First-principles data

- PF4 (P1): HSE06+D3(BJ) calculated E<sub>g</sub> (direct) 7.681 eV
- triclinic C<sub>5</sub>H<sub>4</sub>N<sub>2</sub>O<sub>3</sub>Se<sub>2</sub> (P-1), constrained to the C<sub>5</sub>H<sub>4</sub>N<sub>2</sub>O<sub>3</sub>S<sub>2</sub> lattice: DFT-LDA calculated E<sub>g</sub> (direct) 2.277 eV
- monoclinic Cu<sub>4</sub>HgSe<sub>6</sub>Sn<sub>2</sub>Te<sub>2</sub>Zn (Cm), +3% strain applied along the [010] axis: HSE03 calculated E<sub>g</sub> (direct) 0.204 eV
- Cs2PtF6 (P-3m1): HSE06@PBE calculated E<sub>g</sub> (direct) 4.858 eV
- rhombohedral Li<sub>7</sub>O<sub>6</sub>Ta (R3): DD-r2SCANH calculated E<sub>g</sub> (direct) 7.816 eV
- K4NaLiB2P4 (Cm), at 3 GPa: r2SCANh calculated E<sub>g</sub> (direct) 2.826 eV, optical transition energy (median) 5.415 eV
- monoclinic C<sub>2</sub>N<sub>2</sub>S<sub>2</sub>Zn (C2/m), under an applied pressure of 0.5 GPa: HSE06+D3 calculated E<sub>g</sub> (direct) 3.315 eV
- trigonal Al<sub>6</sub>SSe<sub>3</sub>Te<sub>2</sub> (P3m1), biaxially strained by -2% in the (0001) plane: DFT-LDA calculated E<sub>g</sub> (direct) 1.402 eV
- monoclinic Bi<sub>4</sub>PbS<sub>7</sub> (Cm): DFT-LDA calculated E<sub>g</sub> (direct) 0.719 eV
- CaInI3 (R3m): SCAN calculated E<sub>g</sub> (direct) 3.818 eV
- monoclinic HI<sub>3</sub> (P2<sub>1</sub>/m): r2SCAN+D3(BJ) calculated E<sub>g</sub> (direct) 0.832 eV
- Hf2MoSe4Te2 (P-6m2): TASK (remark: doubtful: the gap is so narrow that the bands may be crossed or inverted) calculated E<sub>g</sub> (direct) 0.639 eV
- trigonal Li<sub>2</sub>SeTa<sub>2</sub>Te<sub>3</sub> (P3m1): GGA-PBEsol calculated E<sub>g</sub> (direct) 0.879 eV
- Nb3VO10 (Pm): DFT-LDA calculated E<sub>g</sub> (direct) 1.908 eV
- rhombohedral F<sub>2</sub>La<sub>2</sub>OSe (R-3m), under an applied pressure of 12 GPa: HSE calculated E<sub>g</sub> (direct) 4.290 eV
- orthorhombic As<sub>2</sub>Zn (Pna2<sub>1</sub>): revPBE0 calculated E<sub>g</sub> (direct) 2.550 eV [expt.: As2Zn (P21/c): band gap 0.92 eV]
- C12H9NOS2 (P21/c): HISS calculated E<sub>g</sub> (direct) 3.994 eV, directionally averaged hole effective mass (harmonic mean) 1.975 mₑ
- tetragonal As<sub>4</sub>BeMgSi<sub>2</sub> (I-4): MN15 calculated E<sub>g</sub> (direct) 2.972 eV
- tetragonal Cl<sub>7</sub>K<sub>3</sub>Si (P4/mbm): r²SCAN calculated E<sub>g</sub> (direct) 3.935 eV
- tetragonal BaCa<sub>2</sub>FGaO<sub>4</sub> (I4/mcm): HSE calculated E<sub>g</sub> (direct) 6.044 eV
- trigonal Ca<sub>2</sub>F<sub>2</sub>O (P-3m1): GGA-PBEsol calculated E<sub>g</sub> (direct) 5.070 eV
- BAlAs2 (P3m1): GW (G0W0 from r2SCAN) calculated E<sub>g</sub> (direct) 0.869 eV
- W4Te5S3 (Cm): HSE calculated E<sub>g</sub> (direct) 1.454 eV
- monoclinic O<sub>2</sub>Se (C2/c): DD-RSH-CAM calculated E<sub>g</sub> (direct) 5.819 eV
- W4SeTe7 (Pm), +2.4% uniaxial strain along [100], other dimensions held: rev-vdW-DF2 calculated E<sub>g</sub> (direct) 0.775 eV
- SrLa2SnO6 (R-3): RS-DDH calculated E<sub>g</sub> (direct) 6.445 eV
- orthorhombic Ag<sub>3</sub>BrI<sub>2</sub> (Imm2): WC calculated E<sub>g</sub> (direct) 1.046 eV
- trigonal Pb<sub>3</sub>S<sub>2</sub>Te<sub>2</sub>Zn (P3m1): HSE calculated E<sub>g</sub> (direct) 1.700 eV
- PbZnTe2 (R3m), -1% biaxial strain in the (0001) plane: optB88-vdW calculated E<sub>g</sub> (direct) 0.976 eV
- monoclinic GeSe<sub>2</sub>Sn (Pm): HSE06@PBE calculated E<sub>g</sub> (direct) 1.353 eV
- monoclinic CaCl<sub>4</sub>Sn (C2/m), (100) biaxial strain, ε<sub>∥</sub> = +3.6%, ε<sub>⊥</sub> = 0: HSE calculated E<sub>g</sub> (direct) 3.986 eV
- monoclinic F<sub>3</sub>H (P2<sub>1</sub>/m): rev-vdW-DF2 (remark: doubtful) calculated E<sub>g</sub> (direct) 2.599 eV